Calculated properties

Within r²SCAN+U, La2CoSnO6 (C2/m) is found to have a conduction-band effective mass of 44.00 m_e. Within r²SCAN, Ca3Cd4ZnO8 (C2/m, monoclinic) is found to have a conduction-band effective mass of 0.27 m_e. Within r²SCAN, TlCd2SbO6 (R3, rhombohedral) is found to have a conduction-band effective mass of 0.17 m_e. C5H16ClN2O4PPd (P-1, triclinic) was studied in r²SCAN+rVV10, where its conduction-band effective mass equals 5.70 m_e. cesium trichlorotitanate(III) (C2/m, monoclinic) was studied in r²SCAN+U+rVV10, where its conduction-band effective mass equals 15.00 m_e. Within r²SCAN+rVV10, SrMg3Cl8 (R-3m, rhombohedral) is found to have a conduction-band effective mass of 0.47 m_e. Within r²SCAN+U, Na3Tl3CoF8 (R-3m) is found to have a conduction-band effective mass of 0.40 m_e. Within r²SCAN, Cs2TeF7 (C2/c, monoclinic) is found to have a conduction-band effective mass of 12.00 m_e.